DFT results

glassy phosphosilicate network of composition Si32P4O74 with 0.125 P atoms per Si, reaction Si-O + NH3 → Si-NH2 + H-O of one molecule with one Si-O bond, at one 1.63 Å bond picked for a low transition state and for a low product, with the attacked Si bonded to 4 O, and the leaving O to 1 P and 1 Si at an angle of 155° to the bond
functional: PBE0-D3(BJ) on r2SCAN+rVV10 geometries
remark: the same calculation in r2SCAN+rVV10 missed its lab check on reaction energies; the glass is a bond-switching model
reaction energy ΔE referenced to the isolated molecule and the bare glass, negative if favorable: -0.28 eV

reaction chain-C6* → 2 CCC* on Al/Co-terminated CoAl(110), chain-C6: a chain of bare carbon atoms
functional: r2SCAN+rVV10//rev-vdW-DF2
remark: not checked against measurements; the energy of spin polarization is rev-vdW-DF2's; the program warned about an electronic state; the slab's lower magnetic state isn't used
reaction energy relative to isolated adsorbed species, without coadsorbate interactions: -0.16 eV

*BHF2 → *BHF + *F over W(110)
functional: rev-vdW-DF2
remark: not checked against measurements
reaction energy relative to isolated adsorbed species, without coadsorbate interactions: -0.29 eV

non-crystalline HfO2 with 6.7 surface OH groups per square nanometer, reaction O-H* + BuCN → O-(BuCN·H)* (BuCN = pentanenitrile), 1.19 nm² cell
functional: optB88-vdW//r2SCAN+rVV10
remark: not checked against measurements; one patch of a glass that a learned potential made
adsorbed-product state energy with respect to the isolated reactants: -1.16 eV

H-covered Si(001)-2×1, reaction H* + H* → H2(g) (recombinative desorption) at the two atoms of one dimer (Si-H and Ge-H), 2.36 nm² cell
functional: rev-vdW-DF2//r2SCAN+rVV10
remark: not checked against measurements; other bonds change too; the surface rearranged as it relaxed
reaction energy to the separated products: 1.52 eV
energy of reaction to the adsorbed products (desorption not included): 1.46 eV
desorption energy of the gaseous product: 0.06 eV

the reaction Ru(CH2CHCHCH2)(PhEt)* + O* → Ru(CH2CHCHCH)(PhEt)* + OH* on Ru(10-11), PhEt: ethylbenzene
functional: rev-vdW-DF2
remark: this method puts whole depositions too far uphill
reaction energy relative to isolated adsorbed species, without coadsorbate interactions: 0.53 eV

a-Si3N4 with 4.3 NH2/nm² and 4.3 NH/nm², reaction N-H* + Ti(NMe2)4 → N-Ti(NMe2)3* + HNMe2 (Ti(NMe2)4 = tetrakis(dimethylamido)titanium) at a full inhibitor layer of acetic acid (bound by AcOH + NH2* → C2H3O2* + NH3; 4.3 per nm²), less one molecule per cell,, 1.16 nm² cell
functional: optB88-vdW//r2SCAN+rVV10
remark: not checked against measurements; its edge-sharing tetrahedra may be unusually reactive; one patch of a glass that a learned potential made; the slab has a lower form
adsorbed-product state energy with respect to the isolated reactants: -0.52 eV
ΔE, separated reactants → separated products: -0.84 eV

*CH3OH → *CH2OH + *H over Mo(321)
functional: optB88-vdW//rev-vdW-DF2
remark: not checked against measurements
reaction energy relative to isolated adsorbed species, without coadsorbate interactions: -0.57 eV